Calculated properties

Task: estimate the r2SCAN result for La2Pd4AuGe3 (P-4m2, #115).
Answer: volume 19.9 Å³ per atom

Q: What does r2SCAN give for Mg3Cu8Zn (R3m, #160)?
A: The volume is 13.7 Å³ per atom.